a FePd3Cu(100) slab (Cmcm, no. 63) (film 5.8 angstroms in thickness) was studied in DFT-LDA, where its theoretical electronic band gap equals 0.00 eV.